Computed values

At the r2SCAN level, TlPo2O6 [Immm] shows a net magnetic moment μ of 0.00 μB per atom.